Calculated properties

Calculations on an ordered monolayer of the carboxylic acid C13H10O2 (R-COOH → RCOO* + ½ H2, R = biphenyl-4-yl) on bare Cu(111) (3.64 molecules per nm², 1 per cell) with optB88-vdW on rev-vdW-DF2 geometries (remark: not checked against measurements; noisy by about 0.05 eV) yield a work function of the uncoated surface of 5.08 eV.
With optB88-vdW on rev-vdW-DF2 geometries, we obtain for an ordered monolayer of the thiol C12H26S (R-SH → RS* + ½ H2, R = dodecyl) on clean gold (111) surface (4.58 × 10¹⁴ molecules/cm², 1 per cell) (remark: not checked against measurements; noisy by about 0.05 eV; without the herringbone reconstruction) a work function of the uncoated surface of 5.46 eV.
With rev-vdW-DF2, we obtain for an ordered monolayer of the carboxylic acid C7H6O2 (R-COOH → RCOO* + ½ H2, R = phenyl) on clean molybdenum (110) surface (3.58 × 10¹⁴ molecules/cm², 1 per cell) (remark: not checked against measurements) a work function of the uncoated surface of 4.85 eV.
With rev-vdW-DF2, we obtain for an ordered monolayer of the carboxylic acid C13H26O2 (R-COOH → RCOO* + ½ H2, R = dodecyl) on clean tungsten (110) surface (3.54 × 10¹⁴ molecules/cm², 1 per cell) (remark: not checked against measurements) a work function of the uncoated surface of 5.07 eV.
With optB88-vdW on rev-vdW-DF2 geometries, we obtain for an ordered monolayer of the carboxylic acid C13H26O2 (R-COOH → RCOO* + ½ H2, R = dodecyl) on clean ruthenium (0001) surface (4.54 × 10¹⁴ molecules/cm², 2 per cell) (remark: not checked against measurements; noisy by about 0.05 eV) a work function of the uncoated surface of 5.32 eV.
With BEEF-vdW on rev-vdW-DF2 geometries, we obtain for an ordered monolayer of the carboxylic acid C9H18O2 (R-COOH → RCOO* + ½ H2, R = octyl) on clean tantalum (110) surface (4.35 × 10¹⁴ molecules/cm², 1 per cell) (remark: not checked against measurements) a work function of the uncoated surface of 5.01 eV.